Calculated properties

According to HISS, oxygen interstitial defect in a-In-Zn-O, In/Zn = 2/1 (at a site where it rests at charge 0 as a peroxide ion, with O bonded to Zn at 1.96 Å, In at 2.20 Å, In at 2.56 Å, and O bonded to Zn at 2.03 Å, In at 2.23 Å, Fermi level at the conduction band minimum, against ½O2) (remark: a learned potential made the glass; not checked against measurements, and a related check on crystals missed; one site in one model) has an energy of formation for charge state 0 of 0.33 eV and an energy of formation for charge state -2 of -1.37 eV.
According to rev-vdW-DF2, C2/t-WSi2(112) (Si-terminated) (remark: this method missed its lab check) has an energy of formation from CH4(g) and H2(g) of 4.04 eV.
At the HISS level, oxygen interstitial defect in a-In-Ga-O, In/Ga = 3/1 (site that forms a peroxide in charge state 0, with O–In bond lengths of 2.23 and 2.24 Å for one O and 2.07 and 2.17 Å for the other, EF at the CBM, referenced to ½O2) (remark: a learned potential made the glass; not checked against measurements, and a related check on crystals missed; one site in one model) shows an energy of formation for charge state 0 of 0.77 eV and an energy of formation for charge state -2 of -1.74 eV.
At the r²SCAN level, a V_Ta^{0} center in cubic elemental tantalum (Ta) (Im-3m) (remark: not checked against measurements) shows an energy of formation of 3.17 eV.
At the DD-PBE0 level, oxygen interstitial defect in a-In-Zn-O, In/Zn = 5/1 (at a site where it rests at charge 0 as a peroxide ion, with O bonded to In at 2.24 Å, In at 2.26 Å, In at 2.48 Å, and O bonded to Zn at 1.99 Å, In at 2.16 Å, In at 2.47 Å, Fermi level at the conduction band minimum, against ½O2) (remark: a learned potential made the glass; not checked against measurements, and a related check on crystals missed; one site in one model) shows an energy of formation for charge state 0 of 0.65 eV and an energy of formation for charge state -2 of -1.02 eV.
According to RPBE//rev-vdW-DF2, Al(N(CH3)2)3Br* on Al-terminated Al3Ti(110) (remark: the same calculation in rev-vdW-DF2 missed its lab check) has a formation energy referenced to solid Al and gas-phase HBr, CH4, NH3 and H2 of 4.79 eV.
At the DD-PBE0 level, interstitial O in a non-crystalline In-Ga-Zn mixed oxide (In:Ga:Zn = 4:2:3 by moles of metal) (site-averaged, EF at the CBM, relative to ½O2) (remark: a learned potential made the glass; not checked against measurements, and a related check on crystals missed) shows an energy of formation for charge state 0 of 0.90 eV and an energy of formation for charge state -2 of -1.41 eV.
According to rev-vdW-DF2, a RuCl(CO) adsorbate on Al-terminated RuAl(100) bearing 5.6 I atoms nm⁻² (cell cross-section 1.07 nm^2) (remark: this method missed its lab check on clean surfaces) has a formation energy referenced to solid Ru and gas-phase CH4, H2O, HCl and H2 of 1.03 eV and a ΔE_ads relative to the clean surface (positive = weaker adsorption) of 0.83 eV.
According to HISS, vacant O site near the boundary between non-crystalline Al2O3 and non-crystalline InGa3Zn2O8 (distance to interface 1 = 2.4 Å, in a-InGa3Zn2O8, neighbors 2 × Ga, 2 × Zn, EF − E_VBM(a-InGa3Zn2O8) = 0, μ from the O2 molecule) (remark: one site in one model; includes a wider rearrangement of the stack; not converged with the cell's size; a lower structure may be missing; not checked against measurements) has a formation energy for a defect charge of +2 of -2.32 eV.
At the r²SCAN level, amorphous indium zinc oxide (1:1 In:Zn) with one O replaced by N (O site originally coordinated by two Zn (1.87, 1.95 Å) and one In (2.03 Å), Fermi level at the CBM, referenced to ½N2 and ½O2) (remark: a learned potential made the glass; not checked against measurements, and a related check on crystals missed; a single hole may be bound too weakly; one site in one model) shows an energy of formation for charge state 0 of 4.29 eV.
According to RPBE//rev-vdW-DF2, Ir(cyclo[CCHCHCHCH]) adsorbed on Si-terminated IrSi(011) (axes b < a < c) (remark: the same calculation in rev-vdW-DF2 missed its lab check) has a formation energy referenced to solid Ir and gas-phase CH4 and H2 of 6.91 eV.
At the HSE06 (relaxed in HSE06) level, interstitial O2 in amorphous In-Ga-O (In:Ga = 1:1) (void-adjacent site where it sits as triplet O2 in charge state 0, neither O bonded to a metal, EF at the CBM, relative to O2 gas) (remark: a learned potential made the glass; not checked against measurements, and a related check on crystals missed; without dispersion; one site in one model; includes a lasting rearrangement of the glass) shows an energy of formation for charge state -2 of -0.65 eV.
At the RPBE//rev-vdW-DF2 level, COH adsorbed on the Ni (111) facet (remark: the same calculation in rev-vdW-DF2 missed its lab check) shows a formation energy (gas-phase references: CH4, H2O, H2) of 1.86 eV.
According to r²SCAN, a N2_i molecule in a-In-Ga-Zn-O at an In:Ga:Zn atomic ratio of 2:1:2 (void-adjacent site, q = 0 geometry: N2 molecule, no metal bond on one N, d(N–Zn) = 2.41 Å for the other, EF = E_CBM, referenced to gas-phase N2) (remark: a learned potential made the glass; not checked against measurements; without dispersion; one site in one model) has an energy of formation for charge state 0 of 1.11 eV.
At the r²SCAN+rVV10//rev-vdW-DF2 level, CH3C(O)O adsorbed on the Mo (110) facet (remark: the same calculation in rev-vdW-DF2 missed its lab check) shows a formation energy (gas-phase references: CH4, H2O, H2) of 0.25 eV.
According to HSE, a single H2O inserted into amorphous In-Ga-Zn oxide (1:1:4 cation ratio) as an intact molecule or an OH pair (at a site beside a void where it rests at charge 0 as two hydroxyls, with O bonded to Ga at 1.88 Å, Zn at 2.04 Å, Zn at 2.30 Å, and O bonded to Zn at 1.93 Å, Zn at 1.99 Å, Fermi level at the conduction band minimum, against water vapour) (remark: a learned potential made the glass; not checked against measurements, and a related check on crystals missed; without dispersion; one site in one model) has an energy of formation for charge state 0 of -0.82 eV.
At the rev-vdW-DF2 level, SiH2F adsorbed on the Ir (211) facet (remark: this method missed its lab check; a pose with a barely broken bond is lower; some starts fell apart, so it may be short-lived) shows a formation energy (gas-phase references: HF, SiH4, H2) of -2.52 eV.
At the optB88-vdW//rev-vdW-DF2 level, O* on Ru(0001) with 7.9 pre-adsorbed O* per nm² (cell cross-section 1.02 nm^2) (remark: the same calculation in rev-vdW-DF2 missed its lab check on clean surfaces) shows an energy of formation from H2O(g) and H2(g) of 0.26 eV and a ΔE_ads relative to the clean surface (positive = weaker adsorption) of 0.95 eV.
At the DD-PBE0 level, interstitial molecular O2 in amorphous Ga2O3 (void-adjacent site where it sits as triplet O2 in charge state 0, neither O bonded to a metal, EF at the CBM, relative to O2 gas) (remark: a learned potential made the glass; not checked against measurements, and a related check on crystals missed; without dispersion; one site in one model) shows an energy of formation for charge state 0 of 0.91 eV, an energy of formation for charge state -1 of -1.09 eV and an energy of formation for charge state -2 of -2.69 eV.
According to HSE06 (relaxed in HSE06), interstitial O in amorphous InGaZnO4 of low density (5.24 g/cm³) (at a site where it rests at charge 0 as a peroxide ion, with O bonded to Ga at 1.99 Å, In at 2.21 Å, and O bonded to Zn at 2.07 Å, In at 2.25 Å, Zn at 2.29 Å, Fermi level at the conduction band minimum, against ½O2) (remark: a learned potential made the glass; not checked against measurements, and a related check on crystals missed; one site in one model; a lower form of another sort isn't counted) has an energy of formation for charge state -1 of 0.41 eV.
According to rev-vdW-DF2, Al(N(CH3)2)/Al3Sc(111) (Al/Sc-terminated) (remark: this method missed its lab check) has a formation energy (reference phases: Al(s), CH4(g), NH3(g), H2(g)) of 1.15 eV.
At the r²SCAN+rVV10//rev-vdW-DF2 level, the SiHBr2 adsorbate on a Sc/Si-terminated ScSi(010) slab (bulk axes c < a < b) (remark: the same calculation in rev-vdW-DF2 missed its lab check; the program warned about an electronic state; an adsorbate has partly split; some starts fell apart, so it may be short-lived) shows a formation energy (gas-phase references: HBr, SiH4, H2) of -3.72 eV.
According to HSE06 (relaxed in HSE06), interstitial O in a non-crystalline In-Ga-Zn mixed oxide (In:Ga:Zn = 3:1:1 by moles of metal) (at a site where it rests at charge 0 as a peroxide ion, with O bonded to Ga at 1.95 Å, Zn at 2.14 Å, In at 2.30 Å, and O bonded to Zn at 2.09 Å, In at 2.26 Å, In at 2.43 Å, Fermi level at the conduction band minimum, against ½O2) (remark: a learned potential made the glass; not checked against measurements, and a related check on crystals missed; one site in one model) has an energy of formation for charge state 0 of 1.00 eV.
According to HISS, amorphous indium zinc oxide (1:2 In:Zn) with one O replaced by N (O site with initial bond lengths O–Zn 1.92, 1.99, 2.06 Å and O–In 2.28 Å, Fermi level at the CBM, chemical potentials from ½N2 and ½O2) (remark: a learned potential made the glass; not checked against measurements, and a related check on crystals missed; one site in one model) has an energy of formation for charge state +1 of 4.86 eV and an energy of formation for charge state -1 of 3.87 eV.